Simulation summary

Lu2Na2B2TeO10 (space group P2_1/c, No. 14) by r2SCAN+rVV10 -> density 5.97 g/cm^3, energy above the convex hull of competing phases -25 meV per atom, cohesive energy E_c 5.92 eV/atom
LiAgO (space group I4/mmm) by r2SCAN+rVV10 -> density 5.58 g/cm^3, energy above the convex hull of competing phases 9 meV per atom, cohesive energy E_c 3.67 eV/atom
VMg4O5 (space group C2/m, No. 12) by r2SCAN+rVV10 -> density 4.07 g/cm^3, energy above the convex hull of competing phases 14 meV per atom, cohesive energy E_c 5.52 eV/atom
BiAg16Y15Se32 (space group P1, No. 1) by hybrid DFT (HSE06) -> density 5.98 g/cm^3, energy above the convex hull of competing phases 8 meV per atom
Bi4Te5S (space group R-3m, No. 166) by rev-vdW-DF2 -> density 7.50 g/cm^3, energy above the convex hull of competing phases 3 meV per atom
Zr4LaN4 (space group I4/m, No. 87) by DFT (r2SCAN) -> density 7.03 g/cm^3, energy above the convex hull of competing phases 123 meV per atom, cohesive energy E_c 6.71 eV/atom, density of states at the Fermi level 0.41 per eV per atom
Al4RuMn3 (space group Pmma, No. 51) by DFT (r2SCAN) -> density 5.65 g/cm^3, energy above the convex hull of competing phases 40 meV per atom, cohesive energy E_c 4.21 eV/atom, density of states at the Fermi level 0.36 per eV per atom
gadolinium tritelluride (space group Cmcm, No. 63) by optB88-vdW -> density 7.22 g/cm^3, energy above the convex hull of competing phases -28 meV per atom, density of states at the Fermi level 0.26 per eV per atom
yttrium chromite (space group Pnma, No. 62) by r2SCAN+U -> density 5.73 g/cm^3, energy above the convex hull of competing phases -59 meV per atom [experiment: density 5.746 g/cm³ (perovskite, from unit-cell volume)]
CoCr2Se4 (space group C2/m) by DFT (r2SCAN) -> density 5.98 g/cm^3, energy above the convex hull of competing phases 35 meV per atom, cohesive energy E_c 3.79 eV/atom
Bi3InTe6 (space group R3m) by r2SCAN+rVV10 -> density 7.31 g/cm^3, energy above the convex hull of competing phases 12 meV per atom, cohesive energy E_c 2.80 eV/atom
SnMg5Y6 (space group Cmmm, No. 65) by DFT (r2SCAN) -> density 3.94 g/cm^3, energy above the convex hull of competing phases 25 meV per atom, cohesive energy E_c 3.30 eV/atom, density of states at the Fermi level 0.88 per eV per atom
GaNi8Tl7Na8F48 (space group P312, No. 149) by hybrid DFT (HSE06) -> density 5.01 g/cm^3, energy above the convex hull of competing phases 15 meV per atom
Mn3Ge2 (space group R-3m) by DFT (r2SCAN) -> density 6.81 g/cm^3, energy above the convex hull of competing phases 64 meV per atom, cohesive energy E_c 3.61 eV/atom, density of states at the Fermi level 0.41 per eV per atom
GeAs4Se4 (space group P-3m1, No. 164) by r2SCAN+rVV10 -> density 5.60 g/cm^3, energy above the convex hull of competing phases 70 meV per atom, cohesive energy E_c 3.09 eV/atom, density of states at the Fermi level 0.02 per eV per atom
SnRu2La2 (space group C2/c, No. 15) by DFT (r2SCAN) -> density 8.37 g/cm^3, energy above the convex hull of competing phases 34 meV per atom, cohesive energy E_c 5.22 eV/atom, density of states at the Fermi level 0.34 per eV per atom
CaSn4Te5 (space group R-3m) by optB86b-vdW -> density 5.93 g/cm^3, energy above the convex hull of competing phases 23 meV per atom
Ta2Nb3 (space group Fmmm) by DFT (r2SCAN) -> density 11.79 g/cm^3, energy above the convex hull of competing phases 3 meV per atom, cohesive energy E_c 7.04 eV/atom, density of states at the Fermi level 1.34 per eV per atom
Bi2PdLi (space group P-3m1, No. 164) by r2SCAN+rVV10 -> density 9.67 g/cm^3, energy above the convex hull of competing phases 12 meV per atom, cohesive energy E_c 3.15 eV/atom, density of states at the Fermi level 0.32 per eV per atom
PbCs2Te2 (space group P2_1/c, No. 14) by DFT (r2SCAN) -> density 4.78 g/cm^3, energy above the convex hull of competing phases 20 meV per atom, cohesive energy E_c 2.71 eV/atom
nickel aluminate (space group Pnma, No. 62) by r2SCAN+U -> density 4.43 g/cm^3 [experiment: NiAl2O4 (spinel, Fd-3m): density 4.45 g/cm³]
lead tellurite (space group P2_1/m, No. 11) by r2SCAN+rVV10 -> density 7.56 g/cm^3, energy above the convex hull of competing phases 45 meV per atom, cohesive energy E_c 4.05 eV/atom [experiment: PbTeO3 (matthiasweilite, triclinic, P-1): density 7.314 g/cm³ (X-ray density)]
Hf3GaN (space group Cmcm) by DFT (r2SCAN) -> density 12.60 g/cm^3, energy above the convex hull of competing phases -46 meV per atom, cohesive energy E_c 6.47 eV/atom, density of states at the Fermi level 0.47 per eV per atom
V5C2 (space group C2/c, No. 15) by DFT (r2SCAN) -> density 6.25 g/cm^3, energy above the convex hull of competing phases 34 meV per atom, cohesive energy E_c 5.94 eV/atom, density of states at the Fermi level 0.39 per eV per atom